Relaxed structures from a DFT study of these cases:
- an O vacancy with added H near the interface of amorphous HfO2 on monolayer WS2
- an O vacancy near the interface of amorphous HfO2 on monolayer WS2

They can include metastable forms and reference structures, such as a clean host or a free molecule. Learned potentials proposed many of the starting structures, and made any amorphous part.

A periodic cell (H9Hf46O95S32W16, charge +2, net moment 1 μB), relaxed in r2SCAN+rVV10:
198
Lattice="12.6808 0 0 0 10.9819 0 0 0 19.6542" pbc="T T T"
S 1.447 1.436 1.538
S 4.59 1.442 1.542
S 7.754 1.434 1.498
S 10.964 1.436 1.524
S 6.171 4.176 1.518
S 9.367 4.157 1.5
S 12.55 4.163 1.512
S 1.453 6.927 1.505
S 7.754 6.922 1.487
S 10.952 6.91 1.464
S 3.036 9.692 1.526
S 6.176 9.688 1.535
S 9.366 9.693 1.489
S 12.56 9.692 1.482
S 3.022 4.177 1.56
S 4.584 6.948 1.551
W 9.352 6.007 3.034
W 10.966 8.751 3.019
W 3.016 0.525 3.115
W 6.186 0.526 3.096
W 9.35 0.527 3.057
W 12.543 0.513 3.091
W 1.436 3.257 3.111
W 4.612 3.264 3.111
W 7.772 3.266 3.062
W 10.949 3.269 3.08
W 3.02 6.019 3.102
W 6.187 6.014 3.078
W 12.537 6.011 3.05
W 1.443 8.758 3.066
W 4.607 8.768 3.106
W 7.772 8.752 3.053
S 7.778 1.445 4.639
S 10.917 1.427 4.635
S 6.212 4.191 4.647
S 9.353 4.195 4.624
S 12.519 4.204 4.64
S 1.422 6.933 4.64
S 7.788 6.929 4.617
S 10.927 6.924 4.575
S 9.379 9.645 4.572
S 12.532 9.643 4.608
S 1.426 1.428 4.684
S 4.608 1.435 4.679
S 3.031 4.187 4.677
S 4.617 6.93 4.662
S 3.011 9.663 4.662
S 6.213 9.669 4.658
H 1.463 4.755 6.541
H 8.949 10.091 6.701
H 11.26 7.531 6.82
H 8.945 3.433 7.182
O 11.82 10.691 7.248
O 12.077 7.574 7.336
O 11.998 2.586 7.394
H 6.292 5.437 7.398
O 9.073 10.77 7.375
Hf 10.621 1.208 7.53
O 1.474 4.705 7.511
O 6.636 6.326 7.579
O 3.48 6.582 7.677
O 5.301 3.882 7.807
O 8.88 2.819 7.936
O 4.224 9.839 7.88
O 1.849 9.841 8.013
O 5.074 1.134 8.29
Hf 3.627 4.712 8.332
Hf 3.062 0.544 8.445
O 10.927 5.005 8.367
Hf 12.576 9.343 8.411
O 7.505 8.973 8.521
Hf 0.817 2.877 8.592
Hf 12.609 5.932 8.592
Hf 3.164 8.241 8.643
Hf 6.584 2.592 8.695
Hf 5.927 10.211 8.87
O 1.192 7.567 9.06
O 7.435 0.684 9.258
O 1.009 1.079 9.294
Hf 7.147 7.039 9.293
O 10.417 0.728 9.437
O 2.863 3.099 9.44
O 10.655 8.835 9.433
Hf 9.058 10.046 9.43
O 9.05 6.407 9.487
O 7.418 4.4 9.583
O 5.222 8.079 9.57
Hf 9.538 4.38 9.676
O 0.585 4.405 9.86
O 3.743 5.412 10.21
O 3.128 0.175 10.368
O 0.358 9.735 10.372
O 5.917 2.534 10.549
O 12.117 6.565 10.47
O 11.186 3.166 10.565
O 2.98 8.25 10.746
O 5.735 10.573 10.802
O 8.389 8.533 10.884
O 8.562 2.674 10.999
Hf 10.143 7.339 11.002
O 6.431 6.217 11.122
Hf 1.107 0.485 11.245
Hf 0.799 7.979 11.199
Hf 10.291 1.566 11.339
Hf 4.555 6.98 11.306
O 8.848 10.932 11.329
O 10.224 5.303 11.418
Hf 7.077 1.057 11.456
Hf 2.951 3.922 11.521
Hf 6.8 4.161 11.603
Hf 12.169 4.677 11.712
Hf 4.024 10.187 11.935
O 1.513 5.333 11.987
O 1.755 2.284 12.071
O 12.011 0.74 12.232
O 11.584 8.266 12.164
O 4.861 4.174 12.345
O 5.188 8.58 12.499
O 2.023 10.191 12.488
Hf 8.218 9.272 12.806
O 9.244 7.368 13.018
O 1.462 7.843 13.038
O 4.495 0.645 13.091
O 6.852 2.412 13.054
O 8.169 4.661 13.055
O 3.719 6.526 13.129
O 7.076 10.848 13.19
O 9.775 1.681 13.31
O 12.265 3.525 13.379
O 12.141 6.09 13.595
O 9.911 9.807 13.565
O 2.779 3.966 13.698
Hf 1.786 6.043 14.005
Hf 11.027 7.909 14.116
Hf 11.133 0.339 14.182
Hf 1.297 2.56 14.178
O 5.989 5.918 14.202
Hf 8.51 3.003 14.322
Hf 8.018 6.264 14.424
Hf 4.995 7.708 14.361
O 7.143 8.29 14.411
Hf 1.576 9.413 14.408
Hf 5.887 0.87 14.502
Hf 4.635 4.422 14.506
O 12.219 9.559 14.585
O 1.675 0.518 14.67
O 3.547 9.101 14.828
O 9.954 6.126 15.148
O 4.77 2.465 15.188
Hf 11.534 4.755 15.177
O 0.917 4.54 15.321
O 12.412 1.745 15.381
O 1.383 7.505 15.382
O 10.161 3.248 15.488
O 7.761 4.503 15.535
O 3.426 5.808 15.478
O 7.503 1.764 15.569
O 5.689 10.284 15.709
O 10.146 0.525 15.849
O 9.877 8.686 15.904
O 2.233 2.571 16.127
O 11.953 6.608 16.307
O 5.212 7.773 16.376
O 7.821 6.904 16.496
O 5.257 4.484 16.632
Hf 7.061 8.867 16.631
O 1.618 9.649 16.643
Hf 1.245 0.701 16.738
Hf 3.876 9.493 16.865
Hf 11.189 2.083 17.076
Hf 4.202 2.43 17.149
Hf 10.139 7.085 17.126
O 11.798 4.11 17.17
Hf 0.798 7.721 17.249
O 8.052 10.504 17.195
O 3.307 0.509 17.327
Hf 1.197 3.972 17.308
O 12.042 0.1 17.431
Hf 7.174 5.05 17.365
Hf 10.225 10.161 17.398
Hf 3.777 5.976 17.466
Hf 7.72 1.534 17.55
O 1.579 5.917 17.843
O 3.039 7.898 17.815
O 5.775 1.556 17.962
O 0.502 2.207 18.028
O 11.574 8.418 17.96
O 3.209 3.99 18.07
O 9.724 1.251 18.233
O 7.817 3.418 18.169
O 5.625 9.384 18.173
O 9.14 5.644 18.254
O 8.913 8.479 18.273
O 5.64 6.081 18.533
H 5.822 10.232 18.599
H 9.515 4.862 18.677
H 5.795 6.888 19.041
H 8.781 8.27 19.204

A periodic cell (H9Hf46O95S32W16, charge +3), relaxed in r2SCAN+rVV10:
198
Lattice="12.6808 0 0 0 10.9819 0 0 0 19.6542" pbc="T T T"
S 7.755 1.451 1.497
S 10.973 1.456 1.521
S 6.171 4.192 1.526
S 9.374 4.171 1.499
S 12.563 4.178 1.521
S 1.46 6.94 1.516
S 7.756 6.938 1.484
S 10.962 6.921 1.463
S 3.042 9.71 1.531
S 6.178 9.708 1.538
S 9.373 9.707 1.481
S 12.571 9.708 1.479
S 1.456 1.459 1.554
S 4.593 1.465 1.556
S 3.023 4.197 1.579
S 4.584 6.962 1.558
W 9.356 0.542 3.048
W 9.356 6.023 3.03
W 7.778 8.77 3.049
W 10.975 8.766 3.012
W 3.023 0.539 3.124
W 6.193 0.544 3.102
W 12.546 0.527 3.093
W 1.44 3.28 3.133
W 4.612 3.288 3.126
W 7.78 3.282 3.062
W 10.957 3.289 3.083
W 3.023 6.036 3.121
W 6.193 6.034 3.081
W 12.543 6.023 3.059
W 1.449 8.773 3.069
W 4.612 8.785 3.11
S 10.919 1.441 4.625
S 7.791 1.461 4.638
S 6.226 4.211 4.647
S 9.36 4.212 4.624
S 7.797 6.95 4.615
S 10.928 6.937 4.57
S 9.388 9.662 4.562
S 12.537 9.66 4.602
S 1.427 1.438 4.692
S 4.615 1.451 4.686
S 3.028 4.213 4.708
S 12.52 4.22 4.657
S 1.421 6.952 4.651
S 4.627 6.951 4.668
S 3.015 9.675 4.667
S 6.222 9.685 4.659
H 11.263 7.982 6.649
H 8.846 9.993 6.711
H 4.836 3.101 7.044
H 8.898 3.395 7.157
H 6.245 5.452 7.217
O 12.029 7.861 7.223
O 11.816 10.706 7.183
O 11.889 2.548 7.375
O 9.042 10.655 7.383
Hf 10.557 1.147 7.462
O 6.578 6.29 7.55
O 3.397 6.591 7.625
O 5.151 3.773 7.675
O 8.84 2.796 7.923
O 4.218 9.866 7.874
O 1.229 4.87 8.016
O 1.852 9.929 7.967
O 2.579 2.68 8.104
O 5.12 1.152 8.246
Hf 3.291 4.747 8.221
Hf 3.022 0.627 8.406
O 11.008 4.906 8.404
Hf 12.456 6.19 8.353
O 7.484 8.913 8.545
Hf 12.613 9.522 8.503
Hf 3.129 8.285 8.592
Hf 6.652 2.512 8.746
Hf 0.564 2.956 8.708
Hf 5.935 10.199 8.828
O 1.108 7.705 8.979
O 7.458 0.671 9.242
O 0.948 1.068 9.297
Hf 7.095 6.966 9.272
O 10.442 0.628 9.392
Hf 9.075 9.954 9.433
O 9.031 6.336 9.46
O 5.163 8.004 9.52
O 10.688 8.756 9.469
O 7.346 4.372 9.555
Hf 9.521 4.328 9.665
O 3.611 5.141 10.136
O 3.177 0.233 10.315
O 11.264 3.114 10.399
O 12.204 6.387 10.366
O 1.043 3.692 10.541
O 0.426 9.726 10.493
O 5.92 2.477 10.565
O 2.932 8.174 10.678
O 5.798 10.503 10.767
O 8.603 2.65 10.904
O 8.412 8.461 10.887
Hf 10.141 7.249 10.996
O 6.349 6.173 11.087
Hf 0.8 7.87 11.199
Hf 1.162 0.529 11.276
Hf 10.322 1.535 11.262
Hf 4.472 6.913 11.269
O 8.864 10.898 11.3
O 10.259 5.211 11.402
Hf 7.086 1.009 11.485
Hf 6.736 4.136 11.621
Hf 2.777 3.977 11.748
Hf 12.229 4.608 11.728
Hf 4.06 10.201 11.9
O 1.463 5.55 12.039
O 11.602 8.131 12.116
O 12.051 0.799 12.206
O 2.03 2.132 12.336
O 4.834 4.155 12.392
O 5.111 8.515 12.443
O 2.125 10.268 12.528
Hf 8.251 9.248 12.797
O 4.663 0.65 12.987
O 6.904 2.409 13.028
O 8.147 4.674 13.023
O 9.274 7.344 13.018
O 3.701 6.485 13.117
O 1.474 7.921 13.052
O 9.794 1.705 13.234
O 7.15 10.839 13.224
O 12.369 3.526 13.389
O 9.959 9.798 13.509
O 12.174 6.112 13.702
O 2.704 4.092 13.791
Hf 1.735 6.12 14.083
Hf 11.045 7.928 14.113
Hf 11.132 0.372 14.162
O 5.997 5.916 14.213
Hf 1.348 2.526 14.289
Hf 8.545 3.025 14.297
Hf 8.034 6.271 14.424
Hf 4.976 7.692 14.353
O 7.139 8.283 14.374
Hf 1.596 9.463 14.431
Hf 5.922 0.89 14.515
Hf 4.625 4.466 14.539
O 12.236 9.606 14.522
O 1.755 0.518 14.772
O 3.548 9.077 14.86
O 4.745 2.468 15.168
O 9.982 6.159 15.169
Hf 11.553 4.779 15.259
O 12.435 1.718 15.394
O 0.922 4.572 15.424
O 1.296 7.566 15.426
O 7.527 1.797 15.547
O 10.2 3.244 15.458
O 7.801 4.516 15.525
O 3.454 5.916 15.498
O 5.683 10.309 15.703
O 10.158 0.533 15.829
O 9.935 8.695 15.884
O 2.242 2.587 16.2
O 5.234 7.797 16.373
O 11.962 6.538 16.474
O 7.835 6.921 16.483
O 5.266 4.492 16.62
Hf 7.057 8.878 16.622
O 1.628 9.653 16.705
Hf 1.268 0.692 16.82
Hf 3.889 9.5 16.888
Hf 11.206 2.069 17.091
Hf 10.139 7.105 17.149
O 8.062 10.522 17.137
Hf 4.22 2.441 17.161
O 11.788 4.071 17.231
Hf 0.793 7.734 17.323
O 12.041 0.103 17.449
O 3.33 0.518 17.377
Hf 1.197 3.986 17.39
Hf 7.194 5.061 17.357
Hf 10.226 10.17 17.39
Hf 7.74 1.545 17.534
Hf 3.79 5.998 17.5
O 3.061 7.909 17.848
O 1.608 5.932 17.906
O 5.801 1.564 17.951
O 11.563 8.457 17.984
O 0.511 2.197 18.08
O 7.839 3.429 18.149
O 3.24 4.005 18.093
O 9.726 1.242 18.229
O 5.648 9.405 18.174
O 9.133 5.664 18.264
O 8.893 8.511 18.256
O 5.667 6.085 18.533
H 5.842 10.255 18.597
H 9.512 4.886 18.693
H 5.835 6.867 19.073
H 8.758 8.333 19.194

A periodic cell (H9Hf46O95S32W16, charge +1), relaxed in r2SCAN+rVV10:
198
Lattice="12.6808 0 0 0 10.9819 0 0 0 19.6542" pbc="T T T"
S 7.848 1.5 1.525
S 9.477 4.214 1.539
S 1.555 6.992 1.546
S 7.854 6.984 1.518
S 11.062 6.962 1.498
S 9.465 9.751 1.511
S 12.663 9.771 1.523
S 1.565 1.515 1.564
S 4.674 1.513 1.596
S 11.074 1.491 1.573
S 3.11 4.235 1.621
S 6.265 4.236 1.562
S 12.663 4.216 1.571
S 4.678 7.025 1.592
S 3.132 9.774 1.574
S 6.274 9.764 1.564
W 11.06 8.81 3.043
W 0.003 0.604 3.136
W 6.29 0.599 3.132
W 9.435 0.584 3.087
W 7.875 3.324 3.098
W 11.053 3.327 3.129
W 3.118 6.089 3.148
W 6.285 6.084 3.109
W 9.455 6.069 3.068
W 12.648 6.074 3.098
W 1.542 8.823 3.103
W 4.71 8.848 3.143
W 7.868 8.818 3.08
W 3.091 0.608 3.177
W 1.537 3.292 3.187
W 4.707 3.334 3.168
S 11.027 6.991 4.605
S 9.48 9.701 4.59
S 12.63 9.709 4.636
S 4.703 1.505 4.738
S 7.882 1.51 4.684
S 11.008 1.478 4.685
S 6.326 4.268 4.679
S 9.455 4.255 4.663
S 12.615 4.269 4.702
S 1.525 7.005 4.684
S 4.723 7.007 4.695
S 7.885 6.995 4.65
S 3.106 9.726 4.707
S 6.318 9.741 4.694
S 1.544 1.498 4.8
S 3.133 4.256 4.751
H 8.99 10.112 6.662
H 11.372 7.371 6.797
H 4.756 2.806 7.079
H 8.963 3.314 7.144
O 11.871 10.632 7.291
O 12.077 2.56 7.448
H 6.33 5.349 7.418
O 12.145 7.457 7.375
O 9.113 10.749 7.378
Hf 10.714 1.175 7.538
O 5.223 3.538 7.53
O 3.372 6.756 7.475
O 1.612 4.768 7.658
O 4.228 9.742 7.858
O 8.928 2.77 7.952
O 5.884 6.009 7.964
O 1.845 9.747 8.033
Hf 3.662 4.929 8.15
O 5.103 1.031 8.263
Hf 3.058 0.435 8.379
Hf 1.053 2.911 8.416
O 11.004 4.945 8.423
Hf 12.577 9.24 8.428
O 7.469 8.887 8.461
Hf 0.067 5.826 8.582
Hf 6.64 2.433 8.733
Hf 3.16 8.197 8.718
Hf 5.9 10.115 8.879
O 1.21 7.497 9.137
O 7.435 0.608 9.238
O 1.139 1.114 9.252
Hf 7.047 6.992 9.325
O 10.413 0.664 9.438
O 3.043 3.224 9.397
O 8.956 6.352 9.377
O 10.626 8.771 9.397
Hf 9.036 9.995 9.387
O 7.343 4.314 9.516
Hf 9.528 4.34 9.617
O 5.204 8.072 9.627
O 0.671 4.185 10.013
O 3.56 5.658 10.013
O 3.149 0.09 10.324
O 12.096 6.484 10.448
O 0.359 9.684 10.372
O 5.868 2.462 10.532
O 11.069 3.165 10.59
O 8.335 8.474 10.829
O 5.753 10.525 10.814
O 8.479 2.595 10.946
Hf 10.105 7.298 10.931
O 2.982 8.226 10.878
O 6.446 6.209 11.117
Hf 1.111 0.472 11.191
Hf 0.772 7.89 11.226
Hf 10.252 1.522 11.307
Hf 2.732 3.995 11.301
O 8.799 10.87 11.302
O 10.142 5.295 11.373
Hf 4.508 6.84 11.407
Hf 7.04 1.02 11.492
Hf 6.721 4.129 11.547
Hf 12.099 4.662 11.681
O 1.437 5.509 11.948
Hf 3.992 10.087 11.886
O 1.735 2.289 12.02
O 4.721 4.433 12.105
O 11.518 8.22 12.109
O 11.99 0.738 12.19
O 5.224 8.524 12.477
O 2.013 10.236 12.499
Hf 8.176 9.252 12.768
O 6.735 2.444 13.026
O 8.088 4.649 13.011
O 9.189 7.356 12.98
O 4.5 0.542 13.068
O 1.382 7.885 13.08
O 7.107 10.871 13.24
O 9.712 1.667 13.271
O 3.66 6.59 13.254
O 12.245 3.539 13.352
O 9.874 9.794 13.52
O 2.708 4.014 13.603
O 12.088 6.104 13.616
Hf 1.708 6.06 14.017
Hf 11.097 0.344 14.149
Hf 1.276 2.578 14.134
Hf 10.967 7.921 14.075
O 5.93 5.943 14.18
Hf 8.453 3.002 14.285
Hf 7.975 6.256 14.396
Hf 5.005 7.785 14.38
O 7.139 8.291 14.421
Hf 1.536 9.442 14.411
Hf 5.816 0.851 14.499
Hf 4.535 4.476 14.456
O 12.172 9.569 14.546
O 1.654 0.537 14.663
O 3.495 9.091 14.842
O 4.708 2.494 15.111
O 9.915 6.149 15.13
Hf 11.482 4.758 15.179
O 12.373 1.748 15.337
O 0.859 4.535 15.306
O 10.11 3.248 15.442
O 1.318 7.513 15.407
O 7.454 1.768 15.533
O 7.731 4.507 15.504
O 3.302 5.713 15.528
O 5.642 10.224 15.672
O 10.108 0.521 15.813
O 9.854 8.688 15.883
O 2.202 2.595 16.093
O 11.909 6.553 16.38
O 5.165 7.747 16.402
O 7.783 6.897 16.485
O 5.216 4.486 16.584
O 1.575 9.661 16.649
Hf 1.221 0.716 16.718
Hf 7.023 8.856 16.659
Hf 3.825 9.49 16.876
Hf 11.157 2.071 17.044
Hf 4.167 2.464 17.095
Hf 10.095 7.092 17.118
O 11.752 4.08 17.153
O 8.013 10.506 17.153
O 3.283 0.522 17.282
Hf 1.159 3.978 17.293
Hf 7.135 5.044 17.343
Hf 0.753 7.716 17.27
O 12.008 0.106 17.393
Hf 10.193 10.165 17.376
Hf 7.69 1.536 17.51
Hf 3.73 5.968 17.479
O 2.984 7.896 17.82
O 5.739 1.559 17.884
O 1.537 5.91 17.868
O 11.521 8.442 17.945
O 0.477 2.204 18
O 7.792 3.414 18.131
O 3.173 3.981 18.065
O 9.692 1.24 18.199
O 9.093 5.649 18.243
O 5.576 9.413 18.171
O 8.856 8.494 18.262
O 5.598 6.007 18.539
H 5.765 10.26 18.601
H 9.467 4.887 18.703
H 5.736 6.686 19.212
H 8.733 8.293 19.197

A periodic cell (H9Hf46O95S32W16, charge +3), relaxed in HSE06+D3(BJ):
198
Lattice="12.6808 0 0 0 10.9819 0 0 0 19.6542" pbc="T T T"
S 7.695 1.464 1.524
S 10.901 1.471 1.548
S 6.111 4.199 1.544
S 9.305 4.188 1.528
S 12.489 4.192 1.54
S 1.39 6.95 1.529
S 7.695 6.947 1.508
S 10.892 6.934 1.493
S 2.972 9.718 1.538
S 6.113 9.716 1.545
S 9.301 9.718 1.512
S 12.497 9.721 1.5
S 1.385 1.47 1.563
S 4.531 1.473 1.561
S 2.957 4.204 1.583
S 4.524 6.966 1.564
W 9.289 6.037 3.049
W 10.906 8.779 3.025
W 2.958 0.55 3.113
W 12.48 0.541 3.096
W 6.125 0.552 3.1
W 9.288 0.554 3.064
W 1.375 3.292 3.127
W 4.546 3.295 3.121
W 7.71 3.293 3.076
W 10.889 3.303 3.093
W 2.958 6.043 3.112
W 6.128 6.04 3.085
W 12.476 6.037 3.066
W 1.381 8.785 3.068
W 4.545 8.793 3.101
W 7.706 8.778 3.055
S 7.715 1.468 4.633
S 10.86 1.456 4.624
S 6.146 4.218 4.643
S 9.29 4.224 4.625
S 12.462 4.233 4.644
S 1.364 6.963 4.634
S 4.557 6.961 4.648
S 7.722 6.96 4.612
S 10.867 6.953 4.576
S 2.951 9.688 4.645
S 6.146 9.694 4.643
S 9.312 9.669 4.559
S 12.474 9.676 4.593
S 1.368 1.452 4.671
S 4.546 1.459 4.666
S 2.965 4.22 4.683
H 11.369 8.002 6.586
H 8.951 10.015 6.672
H 8.821 3.453 7.139
O 12.096 7.915 7.209
O 11.897 10.821 7.206
H 6.207 5.433 7.404
O 9.097 10.658 7.371
Hf 10.561 1.17 7.464
O 11.806 2.703 7.49
O 6.706 6.251 7.541
O 3.401 6.529 7.621
H 11.195 4.099 7.715
O 8.792 2.863 7.906
O 5.219 3.91 7.87
O 4.275 9.826 7.891
O 1.91 9.885 7.946
O 1.198 4.825 8.009
O 2.606 2.631 8.129
O 5.115 1.135 8.244
Hf 3.427 4.656 8.203
O 10.915 4.942 8.186
Hf 12.562 6.235 8.312
Hf 3.079 0.58 8.391
Hf 12.675 9.576 8.505
Hf 3.198 8.223 8.573
O 7.511 8.913 8.563
Hf 6.54 2.629 8.671
Hf 0.661 2.899 8.742
Hf 5.997 10.248 8.799
O 1.14 7.688 8.961
O 7.468 0.696 9.223
O 0.939 0.989 9.283
Hf 7.119 6.953 9.275
O 10.45 0.66 9.378
Hf 9.103 9.969 9.427
O 9.09 6.343 9.452
O 5.172 7.886 9.503
O 10.724 8.789 9.46
O 7.397 4.416 9.629
Hf 9.475 4.332 9.714
O 3.613 5.106 10.159
O 3.187 0.215 10.308
O 12.206 6.337 10.281
O 11.257 3.161 10.367
O 5.945 2.506 10.548
O 1.057 3.638 10.547
O 0.477 9.682 10.497
O 2.953 8.122 10.654
O 5.819 10.487 10.737
O 8.652 2.682 10.928
O 8.46 8.481 10.888
Hf 10.164 7.266 10.977
O 6.376 6.174 11.117
Hf 0.841 7.814 11.185
Hf 1.198 0.491 11.283
Hf 10.348 1.553 11.256
Hf 4.485 6.859 11.262
O 8.9 10.924 11.282
Hf 7.107 1.022 11.421
O 10.277 5.23 11.409
Hf 6.74 4.133 11.65
Hf 2.796 3.957 11.749
Hf 12.236 4.6 11.73
Hf 4.095 10.189 11.881
O 1.46 5.541 12.016
O 11.652 8.07 12.092
O 12.073 0.792 12.176
O 2.059 2.107 12.332
O 4.841 4.152 12.409
O 5.107 8.494 12.425
O 2.166 10.244 12.525
Hf 8.277 9.256 12.79
O 4.678 0.64 12.968
O 6.936 2.398 13.007
O 8.164 4.673 13.039
O 9.298 7.351 13.012
O 1.5 7.899 13.037
O 3.723 6.462 13.139
O 9.836 1.711 13.227
O 7.161 10.84 13.169
O 12.399 3.503 13.358
O 9.992 9.79 13.485
O 12.194 6.09 13.715
O 2.707 4.085 13.779
Hf 11.162 0.367 14.143
Hf 1.743 6.104 14.078
Hf 11.063 7.924 14.09
O 6.016 5.916 14.232
Hf 1.365 2.511 14.278
Hf 8.572 3.022 14.29
Hf 5.003 7.696 14.332
Hf 8.06 6.271 14.43
O 7.163 8.28 14.355
Hf 1.614 9.441 14.421
Hf 5.948 0.891 14.475
Hf 4.628 4.478 14.546
O 12.261 9.6 14.471
O 1.758 0.494 14.76
O 3.56 9.05 14.857
O 4.775 2.468 15.157
O 10.015 6.178 15.169
Hf 11.571 4.778 15.282
O 12.455 1.707 15.376
O 10.225 3.245 15.448
O 0.932 4.541 15.415
O 1.268 7.549 15.412
O 7.55 1.792 15.527
O 7.841 4.522 15.528
O 3.438 5.882 15.517
O 5.709 10.3 15.658
O 10.19 0.52 15.808
O 10.011 8.687 15.874
O 2.265 2.562 16.182
O 5.247 7.803 16.359
O 11.983 6.47 16.542
O 7.856 6.938 16.484
O 5.283 4.492 16.615
Hf 7.05 8.89 16.607
O 1.65 9.63 16.69
Hf 1.297 0.671 16.804
Hf 3.896 9.469 16.877
Hf 11.237 2.044 17.076
Hf 4.244 2.412 17.145
O 8.088 10.508 17.116
O 11.818 4.025 17.232
Hf 10.172 7.108 17.157
Hf 0.821 7.701 17.324
O 12.066 0.092 17.434
O 3.35 0.497 17.359
Hf 1.222 3.956 17.38
Hf 7.216 5.059 17.354
Hf 10.257 10.162 17.369
Hf 7.764 1.536 17.513
Hf 3.8 5.961 17.509
O 3.069 7.882 17.836
O 5.827 1.538 17.93
O 1.641 5.896 17.913
O 11.614 8.444 17.975
O 0.549 2.167 18.064
O 7.841 3.417 18.133
O 3.261 3.966 18.082
O 9.745 1.228 18.202
O 5.654 9.44 18.15
O 9.151 5.656 18.256
O 8.968 8.524 18.268
O 5.678 6.056 18.536
H 5.825 10.312 18.528
H 9.524 4.888 18.694
H 5.841 6.777 19.149
H 8.857 8.402 19.212

A periodic cell (H9Hf46O95S32W16, charge +2, net moment 1 μB), relaxed in HSE06+D3(BJ):
198
Lattice="12.6808 0 0 0 10.9819 0 0 0 19.6542" pbc="T T T"
S 7.766 1.47 1.533
S 6.183 4.211 1.545
S 9.381 4.197 1.539
S 10.96 6.943 1.508
S 1.454 6.957 1.535
S 7.769 6.961 1.523
S 3.039 9.729 1.548
S 9.37 9.726 1.526
S 12.562 9.728 1.514
S 1.449 1.477 1.568
S 4.597 1.479 1.568
S 10.97 1.475 1.562
S 3.023 4.213 1.583
S 12.556 4.199 1.551
S 4.59 6.986 1.572
S 6.185 9.725 1.558
W 10.972 8.787 3.042
W 12.55 0.548 3.11
W 3.021 0.561 3.124
W 6.194 0.563 3.108
W 9.358 0.562 3.08
W 1.444 3.297 3.133
W 4.615 3.306 3.119
W 7.782 3.302 3.08
W 10.961 3.307 3.108
W 9.361 6.043 3.063
W 12.546 6.044 3.078
W 3.025 6.052 3.114
W 6.193 6.052 3.086
W 1.45 8.791 3.076
W 4.612 8.807 3.112
W 7.775 8.791 3.074
S 7.782 1.481 4.642
S 10.931 1.461 4.647
S 6.219 4.233 4.638
S 9.36 4.227 4.636
S 1.435 6.97 4.642
S 7.785 6.964 4.626
S 10.939 6.964 4.59
S 9.383 9.681 4.578
S 12.545 9.675 4.611
S 1.437 1.463 4.684
S 4.611 1.475 4.671
S 3.039 4.226 4.679
S 12.534 4.239 4.658
S 4.622 6.969 4.652
S 3.015 9.699 4.657
S 6.212 9.708 4.656
H 9.052 10.137 6.665
H 11.352 7.396 6.817
H 8.997 3.342 7.144
H 4.768 2.803 7.169
O 11.879 10.65 7.261
O 12.118 2.559 7.441
H 6.354 5.369 7.442
O 12.146 7.49 7.353
O 9.141 10.776 7.378
Hf 10.742 1.195 7.564
O 5.216 3.567 7.565
O 3.392 6.757 7.551
O 1.645 4.774 7.675
O 8.963 2.785 7.935
O 4.232 9.799 7.866
O 5.925 6.03 7.989
O 1.849 9.809 8.023
Hf 3.672 4.94 8.235
O 5.116 1.073 8.264
Hf 3.067 0.482 8.421
O 11 5 8.397
Hf 12.578 9.271 8.418
Hf 1.045 2.957 8.489
O 7.483 8.921 8.474
Hf 0.072 5.857 8.587
Hf 3.151 8.266 8.699
Hf 6.673 2.457 8.755
Hf 5.915 10.152 8.878
O 1.201 7.554 9.116
O 7.45 0.625 9.239
O 1.155 1.141 9.277
Hf 7.076 7.024 9.342
O 10.442 0.671 9.45
O 3.022 3.224 9.438
O 8.968 6.374 9.393
O 10.644 8.789 9.391
Hf 9.054 10.012 9.392
O 7.394 4.305 9.53
Hf 9.566 4.369 9.616
O 5.221 8.11 9.618
O 0.569 4.235 9.957
O 3.628 5.593 10.118
O 3.166 0.119 10.346
O 0.364 9.729 10.362
O 5.904 2.473 10.547
O 12.141 6.517 10.463
O 11.062 3.18 10.61
O 2.991 8.26 10.824
O 8.364 8.485 10.837
O 5.764 10.541 10.811
Hf 10.137 7.315 10.933
O 8.489 2.589 10.973
O 6.431 6.202 11.108
Hf 1.128 0.496 11.212
Hf 0.78 7.955 11.217
Hf 10.264 1.533 11.326
O 8.817 10.877 11.305
Hf 2.875 3.969 11.418
O 10.179 5.324 11.362
Hf 4.53 6.946 11.367
Hf 7.059 1.023 11.508
Hf 6.777 4.123 11.577
Hf 12.132 4.675 11.702
Hf 4.023 10.151 11.923
O 1.478 5.398 11.974
O 1.776 2.291 12.05
O 11.545 8.243 12.109
O 12.012 0.756 12.197
O 4.809 4.282 12.223
O 5.209 8.564 12.505
O 2.032 10.23 12.493
Hf 8.215 9.257 12.78
O 8.137 4.65 13.033
O 9.223 7.369 12.987
O 4.554 0.612 13.061
O 6.806 2.43 13.053
O 1.433 7.865 13.053
O 3.702 6.557 13.185
O 7.125 10.856 13.24
O 9.75 1.669 13.287
O 12.274 3.542 13.368
O 9.906 9.8 13.531
O 12.122 6.106 13.61
O 2.761 3.995 13.654
Hf 1.754 6.051 14.005
Hf 10.998 7.93 14.072
Hf 11.134 0.345 14.154
Hf 1.302 2.575 14.153
O 5.974 5.931 14.188
Hf 8.502 3.007 14.308
Hf 8.013 6.263 14.414
Hf 5.011 7.739 14.377
O 7.151 8.286 14.412
Hf 1.568 9.428 14.408
Hf 5.875 0.867 14.512
Hf 4.598 4.45 14.474
O 12.21 9.572 14.525
O 1.676 0.525 14.669
O 3.533 9.089 14.834
O 9.96 6.163 15.134
O 4.756 2.481 15.154
Hf 11.528 4.766 15.184
O 12.41 1.743 15.349
O 0.906 4.535 15.31
O 1.332 7.51 15.385
O 10.158 3.258 15.451
O 7.773 4.518 15.52
O 3.385 5.774 15.492
O 7.496 1.776 15.555
O 5.672 10.257 15.693
O 10.154 0.524 15.821
O 9.922 8.688 15.887
O 2.231 2.578 16.106
O 11.951 6.529 16.404
O 5.199 7.772 16.393
O 7.813 6.915 16.492
O 5.249 4.493 16.601
Hf 7.039 8.874 16.643
O 1.613 9.651 16.637
Hf 1.253 0.706 16.722
Hf 3.855 9.485 16.869
Hf 11.198 2.067 17.049
Hf 4.199 2.439 17.122
Hf 10.144 7.096 17.124
O 11.799 4.065 17.155
O 8.05 10.504 17.165
O 3.306 0.514 17.307
Hf 1.193 3.965 17.296
Hf 0.795 7.702 17.259
O 12.042 0.106 17.409
Hf 7.17 5.053 17.352
Hf 10.232 10.166 17.371
Hf 7.723 1.537 17.532
Hf 3.764 5.961 17.467
O 3.018 7.889 17.812
O 5.775 1.556 17.923
O 1.591 5.899 17.857
O 11.58 8.429 17.949
O 0.517 2.195 18.01
O 7.809 3.419 18.146
O 3.208 3.975 18.06
O 9.722 1.244 18.203
O 9.13 5.651 18.244
O 5.606 9.42 18.172
O 8.931 8.501 18.27
O 5.626 6.032 18.541
H 5.787 10.284 18.561
H 9.5 4.875 18.673
H 5.772 6.762 19.147
H 8.819 8.33 19.207
